DFT results

Within GGA-PBEsol, Mg₇CaGe₄ (P4̄3m, #215) is found to have a harmonic mean of the directional hole effective masses of 0.389 m_e, a G_VRH of 37.59 GPa, a VRH Young's modulus of 90.23 GPa, a highest Γ-point phonon frequency of the simulation cell of 310.7 cm^-1, a ΔE_mix vs. Fm3̄m Mg₂Ge and Fm3̄m Ca₂Ge of 10.68 meV atom⁻¹ and a Voigt-Reuss-Hill Poisson ratio ν_VRH of 0.200.

Within PET-OMAD-S (machine-learned potential), KSnP (P63/mmc) is found to have an elastic tensor component C11 of 45.73 GPa, an elastic tensor component C12 of 61.50 GPa, an elastic tensor component C13 of 6.75 GPa, an elastic tensor component C33 of 27.51 GPa and an elastic tensor component C44 of 9.82 GPa.

MgO (+2% biaxial strain in (111), no Poisson relaxation) was studied in SCAN, where its calculated band gap E_g equals 5.14 eV. In experiments on unstrained MgO (Fm-3m), the band gap is 7.7 eV (direct, optical).

ordered Ta₀.₅Nb₀.₅C (P6̄m2, #187) was studied in GGA-PBEsol, where its wavenumber of the lowest-lying optical phonon at the Brillouin zone centre (negative if imaginary) equals 118.8 cm^-1.